Simulation summary

amorphous gallium zinc oxide with an atomic Ga:Zn ratio of 1:1, Ga atom (neighbours O at 1.84, 1.85, 1.87 and 1.87 Å; nearest metal Ga at 2.89 Å; 4.46 Å from the defect) at an O vacancy (charge +1; the missing O was bonded to 3 Ga; nearest metals Ga at 1.9 Å, Ga at 2.3 Å, Zn at 2.8 Å, Ga at 3.0 Å and Zn at 3.4 Å) by LAK on r2SCAN geometries (remark: not checked against measurements; a learned potential made the glass; the isotropic part lacks core polarization; this form is never the stable one in HSE06) → isotropic ⁶⁹Ga hyperfine coupling 63.4 MHz, principal ⁶⁹Ga hyperfine value (smallest in size) 60.9 MHz, principal ⁶⁹Ga hyperfine value (middle in size) 60.9 MHz, principal ⁶⁹Ga hyperfine value (largest in size) 68.4 MHz
amorphous indium gallium oxide with an atomic In:Ga ratio of 2:1, Ga atom (neighbours O at 1.84, 1.86, 1.88 and 2.19 Å; H at 2.05 Å; nearest metal Ga at 2.88 Å; 1.93 Å from the defect) at an O vacancy holding one H (charge 0; as H on metal; the missing O was bonded to 2 In and 2 Ga; nearest metals Ga at 1.9 Å, Ga at 2.1 Å, In at 2.2 Å, In at 2.6 Å and Ga at 3.4 Å) by LAK on r2SCAN geometries (remark: not checked against measurements; a learned potential made the glass; it may ionize in a larger cell; the isotropic part lacks core polarization; this form is never the stable one in HSE06) → isotropic ⁶⁹Ga hyperfine coupling 323 MHz, principal ⁶⁹Ga hyperfine value (smallest in size) 302 MHz, principal ⁶⁹Ga hyperfine value (middle in size) 304 MHz, principal ⁶⁹Ga hyperfine value (largest in size) 364 MHz
non-crystalline Ga2O3, Ga atom (neighbours O at 1.80, 1.82, 1.83 and 1.85 Å; nearest metal Ga at 3.01 Å; 4.52 Å from the defect) at interstitial H (charge 0; as unbonded H; nearest metals Ga at 2.4 Å, Ga at 2.7 Å, Ga at 2.8 Å, Ga at 2.9 Å and Ga at 3.0 Å) by HSE06 on r2SCAN geometries (remark: a learned potential made the glass; this method's Ga and In couplings were 30 to 70% too small in two measured radicals; the isotropic part lacks core polarization; this form is never the stable one in HSE06) → isotropic ⁶⁹Ga hyperfine coupling 11.9 MHz, principal ⁶⁹Ga hyperfine value (smallest in size) 10.6 MHz, principal ⁶⁹Ga hyperfine value (middle in size) 10.7 MHz, principal ⁶⁹Ga hyperfine value (largest in size) 14.6 MHz
amorphous indium gallium oxide with an atomic In:Ga ratio of 1:5, Ga atom (neighbours O at 1.83, 1.84, 1.87 and 1.91 Å; nearest metal Ga at 3.07 Å; 4.69 Å from the defect) at an O vacancy (charge +1; the missing O was bonded to 3 Ga; nearest metals Ga at 1.7 Å, Ga at 1.9 Å, Ga at 2.3 Å, In at 3.5 Å and Ga at 3.7 Å) by HSE06 on r2SCAN geometries (remark: not checked against measurements; a learned potential made the glass; this method's Ga and In couplings were 30 to 70% too small in two measured radicals; the isotropic part lacks core polarization; this form is never the stable one in HSE06) → isotropic ⁶⁹Ga hyperfine coupling 28.8 MHz, principal ⁶⁹Ga hyperfine value (smallest in size) 27.3 MHz, principal ⁶⁹Ga hyperfine value (middle in size) 27.6 MHz, principal ⁶⁹Ga hyperfine value (largest in size) 31.5 MHz
amorphous In-Ga-Zn oxide (In:Ga:Zn = 2:1:1), Ga atom (neighbours O at 1.83, 1.87, 1.87 and 1.92 Å; nearest metal In at 2.94 Å; 2.84 Å from the defect) at an O vacancy holding two H (charge +1; as two H on metals; the missing O was bonded to 1 In, 1 Ga and 1 Zn; nearest metals Zn at 1.7 Å, Ga at 2.0 Å, In at 2.3 Å, Ga at 2.8 Å and Zn at 3.6 Å) by HSE06 on r2SCAN geometries (remark: a learned potential made the glass; the structure isn't a minimum in HSE06; this method's Ga and In couplings were 30 to 70% too small in two measured radicals; the isotropic part lacks core polarization; this form is never the stable one in HSE06) → isotropic ⁶⁹Ga hyperfine coupling -25.9 MHz, principal ⁶⁹Ga hyperfine value (smallest in size) -25.4 MHz, principal ⁶⁹Ga hyperfine value (middle in size) -26.0 MHz, principal ⁶⁹Ga hyperfine value (largest in size) -26.3 MHz
amorphous multicomponent oxide with In, Ga and Zn cations in a mole ratio of 1:4:1, Ga atom (neighbours O at 1.80, 1.83, 1.98 and 2.23 Å; nearest metal Zn at 2.62 Å; 1.98 Å from the defect) at an O vacancy (charge +1; the missing O was bonded to 1 Ga and 2 Zn; nearest metals Zn at 1.6 Å, Ga at 2.0 Å, Zn at 2.2 Å, Ga at 3.2 Å and In at 3.6 Å) by LAK on r2SCAN geometries (remark: not checked against measurements; a learned potential made the glass; the isotropic part lacks core polarization; this form is never the stable one in HSE06) → isotropic ⁶⁹Ga hyperfine coupling 821 MHz, principal ⁶⁹Ga hyperfine value (smallest in size) 763 MHz, principal ⁶⁹Ga hyperfine value (middle in size) 768 MHz, principal ⁶⁹Ga hyperfine value (largest in size) 931 MHz
amorphous gallium zinc oxide with an atomic Ga:Zn ratio of 5:1, Ga atom (neighbours O at 1.85, 1.85, 1.86 and 1.87 Å; nearest metal Ga at 2.75 Å; 4.58 Å from the defect) at an O vacancy (charge +1; the missing O was bonded to 3 Ga; nearest metals Ga at 1.7 Å, Ga at 1.7 Å, Ga at 1.9 Å, Ga at 3.2 Å and Zn at 3.3 Å) by LAK on r2SCAN geometries (remark: not checked against measurements; a learned potential made the glass; the isotropic part lacks core polarization; this form is never the stable one in HSE06) → isotropic ⁶⁹Ga hyperfine coupling 77.9 MHz, principal ⁶⁹Ga hyperfine value (smallest in size) 75.3 MHz, principal ⁶⁹Ga hyperfine value (middle in size) 75.4 MHz, principal ⁶⁹Ga hyperfine value (largest in size) 82.9 MHz
amorphous In-Ga-Zn oxide (In:Ga:Zn = 1:2:1), Ga atom (neighbours O at 1.82, 1.84, 1.85 and 1.90 Å; nearest metal Zn at 3.17 Å; 4.66 Å from the defect) at an O vacancy (charge +1; the missing O was bonded to 2 Ga and 1 Zn; nearest metals Zn at 1.8 Å, Ga at 1.8 Å, Ga at 2.9 Å, Ga at 3.2 Å and Ga at 3.2 Å) by DFT-r2SCAN (remark: not checked against measurements; a learned potential made the glass; this method's Ga and In couplings were 30 to 70% too small in two measured radicals; the isotropic part lacks core polarization; this form is never the stable one in HSE06) → isotropic ⁶⁹Ga hyperfine coupling 34.7 MHz, principal ⁶⁹Ga hyperfine value (smallest in size) 32.4 MHz, principal ⁶⁹Ga hyperfine value (middle in size) 32.7 MHz, principal ⁶⁹Ga hyperfine value (largest in size) 38.9 MHz
amorphous InGaZnO4 of low density (5.24 g/cm³), Ga atom (neighbours O at 1.83, 1.84 and 1.89 Å; nearest metal Zn at 2.99 Å; 1.81 Å from the defect) with the most spin in its sphere at an O vacancy (charge +1; the missing O was bonded to 1 In, 2 Ga and 1 Zn; nearest metals Ga at 1.8 Å, Ga at 1.9 Å, In at 2.7 Å, Zn at 2.9 Å and Zn at 3.7 Å) by LAK on r2SCAN geometries (remark: not checked against measurements; a learned potential made the glass; the isotropic part lacks core polarization; this form is never the stable one in HSE06) → isotropic ⁶⁹Ga hyperfine coupling 1856 MHz, principal ⁶⁹Ga hyperfine value (smallest in size) 1786 MHz, principal ⁶⁹Ga hyperfine value (middle in size) 1786 MHz, principal ⁶⁹Ga hyperfine value (largest in size) 1997 MHz
amorphous gallium zinc oxide with an atomic Ga:Zn ratio of 1:2, Ga atom (neighbours O at 1.79, 1.81 and 1.83 Å; nearest metal Zn at 3.04 Å; 1.88 Å from the defect) at an O vacancy (charge +1; the missing O was bonded to 1 Ga and 2 Zn; nearest metals Zn at 1.7 Å, Ga at 1.9 Å, Zn at 2.5 Å, Zn at 3.4 Å and Zn at 3.4 Å) by LAK on r2SCAN geometries (remark: not checked against measurements; a learned potential made the glass; the isotropic part lacks core polarization; this form is never the stable one in HSE06) → isotropic ⁶⁹Ga hyperfine coupling 494 MHz, principal ⁶⁹Ga hyperfine value (smallest in size) 443 MHz, principal ⁶⁹Ga hyperfine value (middle in size) 444 MHz, principal ⁶⁹Ga hyperfine value (largest in size) 594 MHz
amorphous indium gallium oxide with an atomic In:Ga ratio of 1:1, Ga atom (neighbours O at 1.82, 1.84, 1.86 and 2.20 Å; nearest metal Ga at 2.89 Å; 2.19 Å from the defect) at an O vacancy (charge +1; the missing O was bonded to 3 Ga; nearest metals Ga at 1.9 Å, Ga at 2.2 Å, Ga at 2.2 Å, Ga at 3.3 Å and In at 3.3 Å) by DFT-r2SCAN (remark: not checked against measurements; a learned potential made the glass; it may ionize in a larger cell; this method's Ga and In couplings were 30 to 70% too small in two measured radicals; the isotropic part lacks core polarization; this form is never the stable one in HSE06) → isotropic ⁶⁹Ga hyperfine coupling 205 MHz, principal ⁶⁹Ga hyperfine value (smallest in size) 196 MHz, principal ⁶⁹Ga hyperfine value (middle in size) 196 MHz, principal ⁶⁹Ga hyperfine value (largest in size) 222 MHz
amorphous multicomponent oxide with In, Ga and Zn cations in a mole ratio of 1:3:2, Ga atom (neighbours O at 1.87, 1.88 and 1.89 Å; nearest metal Zn at 2.90 Å; 1.75 Å from the defect) with the most spin in its sphere at an O vacancy (charge +1; the missing O was bonded to 2 Ga and 2 Zn; nearest metals Zn at 1.6 Å, Ga at 1.8 Å, Ga at 2.3 Å, Zn at 2.4 Å and Ga at 3.4 Å) by DFT-r2SCAN (remark: not checked against measurements; a learned potential made the glass; this method's Ga and In couplings were 30 to 70% too small in two measured radicals; the isotropic part lacks core polarization; this form is never the stable one in HSE06) → isotropic ⁶⁹Ga hyperfine coupling 2212 MHz, principal ⁶⁹Ga hyperfine value (smallest in size) 2147 MHz, principal ⁶⁹Ga hyperfine value (middle in size) 2151 MHz, principal ⁶⁹Ga hyperfine value (largest in size) 2338 MHz
amorphous gallium zinc oxide with an atomic Ga:Zn ratio of 2:1, Ga atom (neighbours O at 1.84, 1.86 and 1.88 Å; nearest metal Zn at 2.62 Å; 2.4 Å from the defect) with the most spin in its sphere at an O vacancy holding one H (charge 0; as H on metal; the missing O was bonded to 2 Ga and 1 Zn; nearest metals Zn at 1.8 Å, Ga at 1.8 Å, Ga at 2.4 Å, Ga at 3.0 Å and Ga at 3.3 Å) by DFT-r2SCAN (remark: not checked against measurements; a learned potential made the glass; this method's Ga and In couplings were 30 to 70% too small in two measured radicals; the isotropic part lacks core polarization; this form is never the stable one in HSE06) → isotropic ⁶⁹Ga hyperfine coupling 1687 MHz, principal ⁶⁹Ga hyperfine value (smallest in size) 1622 MHz, principal ⁶⁹Ga hyperfine value (middle in size) 1625 MHz, principal ⁶⁹Ga hyperfine value (largest in size) 1815 MHz
amorphous multicomponent oxide with In, Ga and Zn cations in a mole ratio of 2:1:3, Ga atom (neighbours O at 1.81, 1.84 and 1.86 Å; nearest metal Zn at 2.88 Å; 1.84 Å from the defect) with the most spin in its sphere at an O vacancy (charge +1; the missing O was bonded to 1 Ga and 3 Zn; nearest metals Ga at 1.8 Å, Zn at 1.9 Å, Zn at 2.4 Å, Zn at 2.4 Å and Zn at 3.3 Å) by LAK on r2SCAN geometries (remark: not checked against measurements; a learned potential made the glass; it may ionize in a larger cell; the isotropic part lacks core polarization; this form is never the stable one in HSE06) → isotropic ⁶⁹Ga hyperfine coupling 934 MHz, principal ⁶⁹Ga hyperfine value (smallest in size) 877 MHz, principal ⁶⁹Ga hyperfine value (middle in size) 881 MHz, principal ⁶⁹Ga hyperfine value (largest in size) 1044 MHz
amorphous gallium zinc oxide with an atomic Ga:Zn ratio of 1:5, Ga atom (neighbours O at 1.80, 1.83, 1.84 and 1.89 Å; nearest metal Zn at 2.69 Å; 7.51 Å from the defect) at an O vacancy holding one H (charge 0; as H on metal; the missing O was bonded to 1 Ga and 3 Zn; nearest metals Ga at 1.7 Å, Zn at 2.2 Å, Zn at 2.3 Å, Zn at 2.7 Å and Zn at 3.3 Å) by HSE06 on r2SCAN geometries (remark: not checked against measurements; a learned potential made the glass; it may ionize in a larger cell; this method's Ga and In couplings were 30 to 70% too small in two measured radicals; the isotropic part lacks core polarization; this form is never the stable one in HSE06) → isotropic ⁶⁹Ga hyperfine coupling 45.3 MHz, principal ⁶⁹Ga hyperfine value (smallest in size) 43.3 MHz, principal ⁶⁹Ga hyperfine value (middle in size) 43.4 MHz, principal ⁶⁹Ga hyperfine value (largest in size) 49.3 MHz
amorphous multicomponent oxide with In, Ga and Zn cations in a mole ratio of 2:3:1, Ga atom (neighbours O at 1.87, 1.88, 1.96 and 2.12 Å; nearest metal Ga at 2.86 Å; 1.92 Å from the defect) with the most spin in its sphere at an O vacancy (charge +1; the missing O was bonded to 1 In and 2 Ga; nearest metals Ga at 1.9 Å, In at 2.6 Å, Ga at 2.8 Å, In at 3.2 Å and Ga at 3.5 Å) by LAK on r2SCAN geometries (remark: not checked against measurements; a learned potential made the glass; it may ionize in a larger cell; the isotropic part lacks core polarization; this form is never the stable one in HSE06) → isotropic ⁶⁹Ga hyperfine coupling 2049 MHz, principal ⁶⁹Ga hyperfine value (smallest in size) 1998 MHz, principal ⁶⁹Ga hyperfine value (middle in size) 2002 MHz, principal ⁶⁹Ga hyperfine value (largest in size) 2148 MHz
amorphous indium gallium oxide with an atomic In:Ga ratio of 1:2, Ga atom (neighbours O at 1.78, 1.95 and 1.97 Å; nearest metal Ga at 2.92 Å; 4.09 Å from the defect) with the most spin in its sphere at an O vacancy (charge +1; the missing O was bonded to 1 In and 2 Ga; nearest metals Ga at 1.7 Å, In at 1.9 Å, Ga at 2.3 Å, In at 2.7 Å and Ga at 3.5 Å) by HSE06 on r2SCAN geometries (remark: not checked against measurements; a learned potential made the glass; this method's Ga and In couplings were 30 to 70% too small in two measured radicals; the isotropic part lacks core polarization; this form is never the stable one in HSE06) → isotropic ⁶⁹Ga hyperfine coupling 2727 MHz, principal ⁶⁹Ga hyperfine value (smallest in size) 2658 MHz, principal ⁶⁹Ga hyperfine value (middle in size) 2662 MHz, principal ⁶⁹Ga hyperfine value (largest in size) 2862 MHz
amorphous In-Ga-Zn oxide (In:Ga:Zn = 1:3:6), Ga atom (neighbours O at 1.85, 1.87, 1.99 and 2.30 Å; nearest metal Ga at 2.61 Å; 4.3 Å from the defect) at an O vacancy holding one H (charge 0; as H on metal; the missing O was bonded to 1 Ga and 3 Zn; nearest metals Zn at 1.5 Å, Ga at 2.1 Å, Zn at 2.6 Å, Zn at 3.1 Å and Ga at 3.2 Å) by LAK on r2SCAN geometries (remark: not checked against measurements; a learned potential made the glass; the isotropic part lacks core polarization; this form is never the stable one in HSE06) → isotropic ⁶⁹Ga hyperfine coupling 1246 MHz, principal ⁶⁹Ga hyperfine value (smallest in size) 1190 MHz, principal ⁶⁹Ga hyperfine value (middle in size) 1193 MHz, principal ⁶⁹Ga hyperfine value (largest in size) 1356 MHz
amorphous multicomponent oxide with In, Ga and Zn cations in a mole ratio of 1:1:4, Ga atom (neighbours O at 1.81, 1.82 and 1.93 Å; nearest metal Zn at 2.96 Å; 1.62 Å from the defect) with the most spin in its sphere at an O vacancy (charge +1; the missing O was bonded to 2 Ga and 1 Zn; nearest metals Ga at 1.6 Å, Zn at 1.8 Å, Ga at 2.0 Å, Ga at 3.3 Å and Ga at 3.4 Å) by LAK on r2SCAN geometries (remark: not checked against measurements; a learned potential made the glass; it may ionize in a larger cell; the isotropic part lacks core polarization; this form is never the stable one in HSE06) → isotropic ⁶⁹Ga hyperfine coupling 1452 MHz, principal ⁶⁹Ga hyperfine value (smallest in size) 1389 MHz, principal ⁶⁹Ga hyperfine value (middle in size) 1393 MHz, principal ⁶⁹Ga hyperfine value (largest in size) 1573 MHz